DFT results

compound  functional  remark  result
amorphous B0.6Al0.4O1.5 on InP  DFT (r2SCAN)  a learned potential made the glass; this method failed its lab check  insulator density 2.106 g/cm³; insulator's optical permittivity 2.210
a-Hf₀.₅Si₀.₅O₁.₇₁N₀.₁₉/4H-SiC insulator-semiconductor interface  dielectric-dependent PBE0  a learned potential made the glass  calculated insulator gap 6.349 eV